Computed values

crystal  space group  method  remark  mean atomic volume [Å³/atom]
AlB5N6  Amm2  GFN1-xTB (tight binding)  doubtful: it relaxed to a cell whose proportions differ from the given one's by over 8%  11.0